Cs2B3C13 (Pmm2) was studied in DFT (r2SCAN), where its calculated density equals 2.76 g/cm3, its energy above the convex hull of competing phases equals 31 meV per atom, its cohesion energy equals 6.73 eV atom⁻¹ and its density of states at the Fermi energy equals 0.17 per eV per atom.

Ti7Nb2Si2C8 (P-3m1) was studied in DFT (r2SCAN), where its calculated density equals 5.21 g/cm3, its energy above the convex hull of competing phases equals 65 meV per atom, its cohesion energy equals 6.92 eV atom⁻¹ and its density of states at the Fermi energy equals 0.22 per eV per atom.

Within DFT (r2SCAN), PtAgO3 (R-3) is found to have a calculated density of 9.22 g/cm3, an energy above the convex hull of competing phases of 64 meV per atom, a cohesion energy of 3.81 eV atom⁻¹ and a density of states at the Fermi energy of 0.51 per eV per atom.

Within r²SCAN0, Zr3AuBa16O24 (P-1) is found to have a calculated density of 6.37 g/cm3 and an energy above the convex hull of competing phases of 74 meV per atom.

ZrThO4 (C2/c) was studied in DFT (r2SCAN), where its calculated density equals 7.86 g/cm3, its energy above the convex hull of competing phases equals 46 meV per atom and its cohesion energy equals 7.75 eV atom⁻¹.

Within DFT (r2SCAN), In3KC2 (Pmmm) is found to have a calculated density of 4.91 g/cm3, an energy above the convex hull of competing phases of 38 meV per atom, a cohesion energy of 4.02 eV atom⁻¹ and a density of states at the Fermi energy of 0.24 per eV per atom.

Au2WTa2C2 (R3m) was studied in DFT (r2SCAN), where its calculated density equals 16.61 g/cm3, its energy above the convex hull of competing phases equals 69 meV per atom, its cohesion energy equals 6.86 eV atom⁻¹ and its density of states at the Fermi energy equals 0.30 per eV per atom.

Rb3BO3 (P21/c) was studied in DFT (r2SCAN), where its calculated density equals 3.89 g/cm3, its energy above the convex hull of competing phases equals -98 meV per atom and its cohesion energy equals 4.47 eV atom⁻¹.